Relaxed structures from a DFT study of Bi on Si's site at the 90° Shockley partial in Si (Fd-3m)

They can include metastable forms and reference structures, such as a clean host or a free molecule. Learned potentials proposed many of the starting structures, and made any amorphous part.

The defect in the dipole's cell (BiSi575, net moment 1 μB), relaxed in r2SCAN:
576
Lattice="18.8433 -18.9121 -0.0004 21.0148 18.9121 -0.0003 0 0 15.3992" pbc="T T T"
Si 16.461 -12.992 0.044
Si 23.087 -12.989 0.042
Si 18.675 -12.203 0.037
Si 25.259 -12.154 0.035
Si 11.948 -9.813 0.031
Si 9.705 -5.784 0.045
Si 30.718 6.041 0.036
Si 32.991 6.71 0.047
Si 26.25 9.063 -0.001
Si 28.488 9.867 0.031
Si 15.17 12.17 0.036
Si 21.754 12.212 0.039
Si 17.346 12.995 0.042
Si 23.969 13 0.047
Si 21.016 -16.15 0.099
Si 16.572 -15.352 0.087
Si 7.473 -6.647 0.05
Si 9.696 -3.368 0.066
Si 31.784 -2.869 0.125
Si 5.068 -2.745 0.107
Si 35.379 2.746 0.103
Si 8.649 2.899 0.127
Bi 30.693 3.343 0.092
Si 4.347 3.57 0.099
Si 17.253 15.344 0.096
Si 23.873 15.36 0.091
Si 19.426 16.16 0.099
Si 37.961 -0.394 0.184
Si 2.488 0.404 0.19
Si 35.705 0.391 0.246
Si 4.743 -0.389 0.259
Si 31.331 -0.581 0.524
Si 9.092 0.621 0.531
Si 11.36 0.63 1.423
Si 29.062 -0.596 1.459
Si 15.74 -0.394 1.69
Si 24.655 0.398 1.708
Si 26.372 -5.92 1.847
Si 26.434 -3.581 1.81
Si 13.148 -3.47 1.823
Si 19.894 -3.542 1.828
Si 28.649 -2.885 1.792
Si 15.447 -2.74 1.818
Si 22.128 -2.738 1.82
Si 22.397 -0.389 1.762
Si 18 0.396 1.754
Si 18.277 2.744 1.816
Si 24.921 2.748 1.841
Si 11.776 2.912 1.782
Si 13.989 3.598 1.801
Si 20.511 3.551 1.83
Si 14.052 5.936 1.842
Si 15.299 -9.834 1.928
Si 21.949 -9.842 1.916
Si 28.522 -9.794 1.865
Si 17.53 -9.053 1.916
Si 24.145 -9.035 1.907
Si 30.739 -6.784 1.861
Si 17.559 -6.69 1.874
Si 24.165 -6.691 1.867
Si 19.791 -5.901 1.867
Si 13.086 -5.85 1.878
Si 27.203 3.488 1.869
Si 20.625 5.91 1.868
Si 27.326 5.87 1.879
Si 16.258 6.705 1.865
Si 22.858 6.702 1.878
Si 9.688 6.802 1.859
Si 16.281 9.048 1.907
Si 22.895 9.065 1.918
Si 11.905 9.812 1.865
Si 18.478 9.853 1.918
Si 25.126 9.851 1.93
Si 17.709 -16.144 2.022
Si 19.903 -15.348 2.016
Si 13.099 -13.007 1.988
Si 19.791 -12.993 1.968
Si 15.328 -12.206 1.964
Si 21.988 -12.196 1.961
Si 10.815 -9.017 1.961
Si 10.828 -6.613 1.96
Si 32.917 -5.977 1.966
Si 6.316 -5.881 1.982
Si 32.861 -3.645 2.038
Si 6.245 -3.509 2.019
Si 35.003 -2.779 2.034
Si 8.466 -2.646 2.028
Si 5.443 2.771 2.035
Si 34.258 3.535 2.041
Si 7.571 3.664 2.039
Si 7.51 5.995 1.966
Si 29.575 6.672 1.99
Si 29.599 9.067 1.971
Si 18.444 12.206 1.963
Si 25.106 12.221 1.967
Si 20.641 13.003 1.97
Si 20.538 15.358 2.017
Si 22.735 16.152 2.024
Si 1.419 -0.399 2.109
Si 39.027 0.408 2.106
Si 34.658 -0.438 2.197
Si 5.809 0.424 2.208
Si 32.124 2.572 2.258
Si 8.088 -0.309 2.39
Si 32.378 0.241 2.42
Si 12.373 -0.302 3.418
Si 28.027 0.31 3.44
Si 25.735 -0.396 3.61
Si 14.665 0.407 3.59
Si 29.645 -3.748 3.74
Si 16.548 -3.539 3.749
Si 23.199 -3.53 3.747
Si 18.808 -2.752 3.749
Si 25.42 -2.74 3.726
Si 12.024 -2.643 3.739
Si 19.072 -0.4 3.687
Si 21.323 0.407 3.692
Si 28.388 2.648 3.748
Si 14.993 2.75 3.718
Si 17.214 3.54 3.744
Si 10.774 3.761 3.732
Si 18.642 -9.84 3.846
Si 25.227 -9.823 3.836
Si 14.171 -9.047 3.848
Si 20.856 -9.047 3.836
Si 27.423 -9.048 3.792
Si 14.198 -6.666 3.807
Si 20.885 -6.689 3.796
Si 27.424 -6.729 3.775
Si 29.642 -6.052 3.775
Si 16.452 -5.902 3.794
Si 23.098 -5.886 3.787
Si 21.583 2.758 3.758
Si 23.836 3.549 3.769
Si 17.321 5.896 3.785
Si 23.961 5.912 3.799
Si 10.78 6.066 3.772
Si 12.998 6.743 3.771
Si 19.536 6.7 3.797
Si 26.217 6.679 3.814
Si 13.002 9.063 3.792
Si 19.57 9.058 3.838
Si 15.199 9.837 3.836
Si 21.784 9.852 3.848
Si 16.592 -15.346 3.95
Si 16.465 -12.988 3.897
Si 23.086 -12.99 3.892
Si 18.678 -12.199 3.888
Si 25.258 -12.156 3.885
Si 11.931 -9.844 3.883
Si 7.471 -6.64 3.905
Si 9.705 -5.782 3.897
Si 9.696 -3.367 3.917
Si 4.347 3.57 3.949
Si 30.725 5.798 3.898
Si 32.954 6.669 3.906
Si 26.25 9.061 3.851
Si 28.485 9.878 3.893
Si 15.17 12.17 3.885
Si 21.754 12.212 3.889
Si 17.345 12.996 3.895
Si 23.969 13 3.898
Si 23.873 15.36 3.942
Si 21.015 -16.151 3.95
Si 31.777 -2.903 3.985
Si 5.068 -2.745 3.957
Si 37.96 -0.394 4.039
Si 2.488 0.404 4.041
Si 35.404 2.757 3.978
Si 8.65 2.899 3.976
Si 30.725 3.378 3.965
Si 17.251 15.346 3.953
Si 19.425 16.16 3.951
Si 4.744 -0.389 4.109
Si 35.705 0.396 4.102
Si 31.319 -0.632 4.392
Si 9.092 0.621 4.38
Si 29.05 -0.617 5.294
Si 11.359 0.631 5.272
Si 15.738 -0.396 5.54
Si 28.64 -2.9 5.64
Si 22.402 -0.385 5.61
Si 17.998 0.395 5.605
Si 24.661 0.404 5.555
Si 11.774 2.912 5.632
Si 28.521 -9.795 5.715
Si 30.738 -6.785 5.711
Si 17.559 -6.691 5.724
Si 24.163 -6.693 5.717
Si 13.084 -5.853 5.727
Si 19.792 -5.9 5.716
Si 26.368 -5.925 5.696
Si 26.428 -3.587 5.659
Si 13.146 -3.473 5.672
Si 19.897 -3.541 5.677
Si 15.446 -2.741 5.668
Si 22.132 -2.735 5.669
Si 18.273 2.744 5.669
Si 24.961 2.748 5.674
Si 27.265 3.482 5.679
Si 13.987 3.598 5.65
Si 20.505 3.551 5.685
Si 14.052 5.936 5.691
Si 20.625 5.909 5.718
Si 27.335 5.862 5.73
Si 16.257 6.705 5.714
Si 22.858 6.702 5.729
Si 9.688 6.801 5.709
Si 11.905 9.811 5.715
Si 13.098 -13.019 5.833
Si 19.793 -12.992 5.819
Si 15.324 -12.209 5.815
Si 21.989 -12.196 5.811
Si 15.297 -9.838 5.777
Si 21.949 -9.843 5.766
Si 17.528 -9.054 5.766
Si 10.813 -9.023 5.808
Si 24.144 -9.036 5.757
Si 10.826 -6.618 5.809
Si 32.92 -5.986 5.819
Si 6.315 -5.878 5.834
Si 7.51 5.995 5.816
Si 29.593 6.629 5.808
Si 16.28 9.048 5.756
Si 29.608 9.037 5.807
Si 22.895 9.065 5.769
Si 25.126 9.849 5.781
Si 18.477 9.853 5.768
Si 18.443 12.206 5.814
Si 25.106 12.22 5.817
Si 20.64 13.004 5.82
Si 17.719 -16.143 5.88
Si 19.91 -15.346 5.871
Si 32.862 -3.657 5.894
Si 6.245 -3.507 5.87
Si 34.99 -2.76 5.882
Si 8.466 -2.646 5.878
Si 31.966 2.653 5.9
Si 5.446 2.771 5.883
Si 34.188 3.522 5.869
Si 7.572 3.664 5.888
Si 20.538 15.359 5.868
Si 22.735 16.152 5.874
Si 1.421 -0.399 5.96
Si 34.627 -0.412 6.046
Si 39.03 0.409 5.957
Si 5.811 0.425 6.057
Si 8.089 -0.308 6.24
Si 32.342 0.311 6.235
Si 12.371 -0.303 7.267
Si 28.036 0.309 7.286
Si 14.662 0.406 7.439
Si 19.074 -0.4 7.536
Si 25.743 -0.394 7.454
Si 21.328 0.408 7.54
Si 27.424 -9.046 7.642
Si 20.884 -6.689 7.645
Si 27.426 -6.727 7.624
Si 29.645 -6.049 7.625
Si 16.451 -5.902 7.643
Si 23.098 -5.885 7.636
Si 29.649 -3.744 7.59
Si 16.549 -3.539 7.598
Si 23.199 -3.529 7.597
Si 18.809 -2.751 7.598
Si 25.421 -2.738 7.575
Si 12.023 -2.645 7.588
Si 28.391 2.651 7.594
Si 14.988 2.75 7.568
Si 21.6 2.759 7.6
Si 17.207 3.541 7.593
Si 23.862 3.548 7.604
Si 10.774 3.76 7.583
Si 17.319 5.897 7.635
Si 23.967 5.911 7.647
Si 10.78 6.065 7.622
Si 12.998 6.742 7.621
Si 19.534 6.7 7.646
Si 13.002 9.062 7.642
Si 16.463 -12.989 7.745
Si 23.088 -12.989 7.742
Si 18.677 -12.201 7.737
Si 25.26 -12.155 7.735
Si 11.93 -9.849 7.731
Si 18.641 -9.841 7.695
Si 25.228 -9.822 7.686
Si 14.169 -9.048 7.697
Si 20.855 -9.047 7.686
Si 7.474 -6.652 7.749
Si 14.197 -6.667 7.656
Si 9.705 -5.785 7.745
Si 30.718 5.795 7.744
Si 26.222 6.677 7.66
Si 32.95 6.663 7.749
Si 19.569 9.058 7.687
Si 26.253 9.058 7.699
Si 15.2 9.833 7.687
Si 21.782 9.853 7.697
Si 28.492 9.86 7.73
Si 15.171 12.165 7.737
Si 21.754 12.213 7.738
Si 17.343 13.002 7.743
Si 23.968 13 7.747
Si 21.025 -16.149 7.8
Si 16.566 -15.349 7.788
Si 9.695 -3.369 7.766
Si 31.778 -2.886 7.826
Si 5.068 -2.742 7.806
Si 35.369 2.757 7.804
Si 8.649 2.899 7.826
Si 30.724 3.378 7.77
Si 4.354 3.571 7.799
Si 17.245 15.354 7.798
Si 23.874 15.36 7.791
Si 19.421 16.162 7.799
Si 37.955 -0.392 7.885
Si 2.491 0.405 7.89
Si 35.697 0.401 7.947
Si 4.745 -0.387 7.958
Si 31.334 -0.606 8.228
Si 9.092 0.622 8.23
Si 29.064 -0.613 9.141
Si 11.359 0.631 9.122
Si 15.737 -0.395 9.388
Si 24.666 0.403 9.401
Si 26.37 -5.922 9.545
Si 26.432 -3.583 9.507
Si 13.146 -3.472 9.521
Si 19.897 -3.541 9.526
Si 28.646 -2.896 9.49
Si 15.446 -2.741 9.516
Si 22.132 -2.736 9.518
Si 22.404 -0.386 9.458
Si 17.997 0.395 9.452
Si 18.272 2.744 9.512
Si 24.964 2.749 9.522
Si 11.774 2.912 9.483
Si 27.267 3.481 9.525
Si 13.987 3.598 9.502
Si 20.505 3.551 9.521
Si 14.051 5.937 9.542
Si 15.296 -9.838 9.626
Si 21.95 -9.842 9.615
Si 28.522 -9.795 9.564
Si 17.528 -9.054 9.615
Si 24.145 -9.035 9.606
Si 30.738 -6.785 9.561
Si 17.559 -6.691 9.573
Si 24.165 -6.691 9.566
Si 13.084 -5.853 9.576
Si 19.791 -5.9 9.566
Si 20.625 5.909 9.565
Si 27.336 5.862 9.58
Si 16.257 6.704 9.566
Si 22.858 6.703 9.573
Si 9.688 6.801 9.559
Si 16.281 9.047 9.608
Si 22.894 9.066 9.615
Si 11.905 9.811 9.565
Si 18.477 9.854 9.616
Si 25.126 9.851 9.626
Si 17.717 -16.142 9.713
Si 19.909 -15.346 9.712
Si 13.097 -13.018 9.676
Si 19.793 -12.991 9.667
Si 15.324 -12.209 9.663
Si 21.989 -12.196 9.66
Si 10.814 -9.023 9.655
Si 10.827 -6.618 9.658
Si 32.919 -5.982 9.665
Si 6.315 -5.877 9.675
Si 32.86 -3.652 9.735
Si 6.245 -3.507 9.716
Si 34.989 -2.759 9.732
Si 8.467 -2.645 9.726
Si 31.966 2.651 9.708
Si 5.446 2.771 9.736
Si 34.188 3.522 9.715
Si 7.573 3.664 9.739
Si 7.51 5.995 9.666
Si 29.594 6.631 9.656
Si 29.609 9.038 9.656
Si 18.443 12.207 9.66
Si 25.106 12.221 9.665
Si 20.64 13.004 9.669
Si 20.538 15.359 9.715
Si 22.735 16.153 9.722
Si 1.421 -0.399 9.806
Si 39.03 0.41 9.801
Si 34.631 -0.41 9.896
Si 5.811 0.425 9.908
Si 8.089 -0.308 10.09
Si 32.348 0.317 10.087
Si 12.372 -0.302 11.117
Si 28.039 0.304 11.132
Si 25.742 -0.398 11.302
Si 14.665 0.407 11.289
Si 29.646 -3.749 11.439
Si 16.548 -3.539 11.447
Si 23.199 -3.53 11.446
Si 18.808 -2.751 11.446
Si 25.421 -2.741 11.425
Si 12.024 -2.643 11.438
Si 19.071 -0.4 11.383
Si 21.323 0.407 11.385
Si 28.39 2.646 11.44
Si 14.993 2.75 11.418
Si 21.582 2.759 11.441
Si 17.214 3.54 11.443
Si 23.835 3.551 11.435
Si 10.774 3.761 11.434
Si 18.643 -9.84 11.544
Si 25.227 -9.823 11.536
Si 14.171 -9.046 11.546
Si 20.856 -9.047 11.535
Si 27.423 -9.048 11.491
Si 14.198 -6.665 11.505
Si 20.885 -6.689 11.495
Si 27.424 -6.729 11.474
Si 29.643 -6.053 11.475
Si 16.452 -5.901 11.492
Si 23.099 -5.886 11.486
Si 17.321 5.896 11.485
Si 23.961 5.913 11.493
Si 10.78 6.066 11.472
Si 12.998 6.743 11.472
Si 19.535 6.7 11.495
Si 26.217 6.682 11.503
Si 13.002 9.064 11.492
Si 19.57 9.058 11.536
Si 26.25 9.063 11.546
Si 15.199 9.837 11.537
Si 21.784 9.853 11.546
Si 21.016 -16.151 11.648
Si 16.588 -15.346 11.627
Si 16.466 -12.987 11.591
Si 23.087 -12.99 11.592
Si 18.679 -12.199 11.586
Si 25.258 -12.156 11.585
Si 11.932 -9.845 11.578
Si 7.471 -6.639 11.594
Si 9.705 -5.782 11.593
Si 9.696 -3.367 11.615
Si 35.401 2.759 11.635
Si 30.729 3.379 11.577
Si 4.347 3.57 11.649
Si 30.725 5.799 11.59
Si 32.955 6.668 11.593
Si 28.485 9.88 11.567
Si 15.17 12.171 11.586
Si 21.754 12.212 11.588
Si 17.345 12.998 11.591
Si 23.969 13 11.596
Si 17.25 15.349 11.642
Si 23.873 15.36 11.64
Si 19.425 16.161 11.647
Si 31.776 -2.896 11.671
Si 5.069 -2.745 11.656
Si 37.963 -0.393 11.731
Si 2.489 0.405 11.739
Si 8.65 2.9 11.677
Si 4.744 -0.389 11.807
Si 35.711 0.402 11.792
Si 31.329 -0.62 12.065
Si 9.092 0.621 12.081
Si 29.058 -0.619 12.991
Si 11.36 0.63 12.972
Si 15.739 -0.394 13.239
Si 24.656 0.4 13.244
Si 28.644 -2.901 13.34
Si 22.397 -0.386 13.305
Si 18 0.395 13.303
Si 11.776 2.912 13.333
Si 27.199 3.494 13.324
Si 28.522 -9.794 13.415
Si 30.739 -6.782 13.412
Si 17.559 -6.69 13.422
Si 24.163 -6.694 13.416
Si 19.791 -5.9 13.415
Si 26.369 -5.925 13.395
Si 13.086 -5.849 13.425
Si 26.428 -3.588 13.358
Si 13.148 -3.47 13.371
Si 19.895 -3.541 13.375
Si 15.447 -2.739 13.366
Si 22.129 -2.737 13.366
Si 32.101 2.573 13.382
Si 18.277 2.744 13.365
Si 24.918 2.749 13.352
Si 13.989 3.598 13.351
Si 20.511 3.551 13.377
Si 14.052 5.936 13.391
Si 20.625 5.91 13.416
Si 27.324 5.872 13.428
Si 16.258 6.705 13.415
Si 22.858 6.703 13.425
Si 9.688 6.802 13.409
Si 11.905 9.813 13.416
Si 13.102 -13.01 13.521
Si 19.791 -12.993 13.517
Si 15.329 -12.206 13.512
Si 21.988 -12.197 13.51
Si 15.299 -9.834 13.475
Si 21.948 -9.843 13.465
Si 17.53 -9.053 13.464
Si 10.816 -9.016 13.502
Si 24.144 -9.037 13.456
Si 10.828 -6.613 13.506
Si 32.918 -5.977 13.517
Si 6.317 -5.88 13.529
Si 34.246 3.532 13.546
Si 7.51 5.995 13.516
Si 29.574 6.677 13.468
Si 16.281 9.048 13.456
Si 22.895 9.066 13.466
Si 29.599 9.071 13.491
Si 18.478 9.852 13.466
Si 25.126 9.851 13.477
Si 18.444 12.206 13.51
Si 25.106 12.222 13.516
Si 20.641 13.003 13.519
Si 17.71 -16.144 13.568
Si 19.903 -15.348 13.565
Si 32.861 -3.645 13.588
Si 6.245 -3.509 13.568
Si 35 -2.772 13.579
Si 8.466 -2.646 13.577
Si 5.444 2.771 13.584
Si 7.571 3.664 13.589
Si 20.539 15.358 13.565
Si 22.736 16.153 13.572
Si 1.421 -0.399 13.657
Si 34.657 -0.427 13.735
Si 39.029 0.409 13.652
Si 5.809 0.424 13.757
Si 8.088 -0.309 13.939
Si 32.383 0.274 13.911
Si 12.373 -0.303 14.967
Si 27.98 0.236 14.986
Si 14.665 0.407 15.139
Si 19.076 -0.398 15.235
Si 25.699 -0.428 15.153
Si 21.329 0.409 15.239
Si 27.425 -9.043 15.342
Si 20.879 -6.695 15.345
Si 27.428 -6.722 15.325
Si 29.647 -6.041 15.326
Si 16.458 -5.894 15.343
Si 23.091 -5.895 15.336
Si 29.655 -3.734 15.292
Si 16.552 -3.533 15.298
Si 23.183 -3.543 15.297
Si 25.402 -2.765 15.276
Si 18.811 -2.748 15.297
Si 12.024 -2.644 15.288
Si 28.075 2.565 15.282
Si 14.994 2.75 15.268
Si 21.595 2.761 15.299
Si 17.215 3.54 15.293
Si 23.852 3.551 15.303
Si 10.774 3.76 15.283
Si 17.321 5.897 15.335
Si 23.96 5.913 15.346
Si 10.78 6.065 15.322
Si 12.999 6.742 15.321
Si 19.536 6.7 15.346
Si 13.002 9.062 15.342
Si 18.639 -9.844 15.395
Si 25.229 -9.82 15.386
Si 20.852 -9.052 15.385
Si 14.186 -9.028 15.396
Si 14.205 -6.652 15.356
Si 26.214 6.683 15.358
Si 19.57 9.058 15.386
Si 15.199 9.837 15.386
Si 21.785 9.852 15.397
